Simulation summary

NiSb2O6 (P42/mnm) by PET-OMat-S (machine-learned potential) → bulk modulus 172 GPa
LaFe₂PN (No. 63) by GGA-PBEsol → bulk modulus 192 GPa